DFT results

[SevenNet-0 (machine-learned potential)] Hf₂Zr₂C₃S (Cmm2), (2,2) superlattice: bulk elastic modulus = 226 GPa
[r²SCAN] SrCaGe2N2 (P21/m), 2 + 2 superlattice: DOS near E_F (about ±0.4 eV) = 0.177 states/eV per atom, G_VRH = 45.96 GPa, Young's modulus E in the Hill approximation = 115.3 GPa, ν (Hill average) = 0.255, longitudinal sound speed in the polycrystalline material = 5.368 km s⁻¹, polycrystalline transverse sound velocity = 3.080 km s⁻¹
[r²SCAN] Zr₄Ta₂BiSb (P4/mmm), (1,1) superlattice: ΔE_f = -0.3 eV atom⁻¹
[MVS] Y₂FeAu (P4/mmm) (remark: doubtful): maximum atom-resolved spin moment = 2.681 μ_B
[r²SCAN] Ti6O (P-31m) (remark: doubtful: it includes the strain energy of another functional's geometry): ΔE_f = -0.9 eV atom⁻¹
[GGA-PBEsol] Ti₆AlSn (P3̄m1), (2,2) superlattice: ΔE_f = -0.3 eV atom⁻¹
[r²SCAN] Al₂Ga₂N₂PAs (Amm2), (1,1) superlattice: DOS near E_F (about ±0.4 eV) = 0.069 states/eV per atom
[r²SCAN] YbNiPtAs₂ (Cmme), (1,1) superlattice (remark: doubtful: the average over energy may be far from the value at the Fermi level itself, and can even change the other way): DOS near E_F (about ±0.4 eV) = 1.749 states/eV per atom